Calculated properties

PBE predicts that EuIn2Ge2 (space group P4mm) has a density of states within about 0.4 eV of the Fermi energy of 0.518 states/eV per atom, a DOS spin polarization near E_F of 63.76 % and a maximum local spin moment of 6.725 μB.